DFT results

HSE06 on r2SCAN+rVV10 geometries predicts that an isolated slab with 4 metal-atom layers built from bulk ferroelectric Pca21 Hf₀.₅Zr₀.₅O₂ in the (100) orientation (P ∥ c, alternating Hf/Zr planes, 2 H₂O(ads)/26 Å² on each face) (remark: the same calculation in r2SCAN+rVV10 missed its lab check) has a surface energy γ (mean of both faces, relative to the crystal and free H2O at 0 K) of 0.00 J/m2.

one-shot HSE06 on r2SCAN+rVV10 orbitals and geometries gives a free-standing (110) film of 4 cation layers cut from polar orthorhombic (Pca21) HfO2 (polar axis c, bare) (remark: not checked against measurements; it may have no barrier to the lower form; only metastable) a surface energy γ (mean of both faces) of 1.59 J/m2 and an energy difference E − E_m (m: bulk monoclinic P21/c phase) of 977.6 meV per cation.

one-shot HSE06 on r2SCAN+rVV10 orbitals and geometries gives a freestanding (001)-oriented tetragonal ZrO₂ (P42/nmc) thin film with a thickness of 5 cation layers (Miller indices referred to a 3.6 × 3.6 × 5.2 Å cell, clean surface) (remark: not checked against measurements; it may have no barrier to the lower form; only metastable) a surface energy γ (mean of both faces) of 1.26 J/m2 and an energy difference E − E_m (m: bulk monoclinic P21/c phase) of 504.1 meV per cation.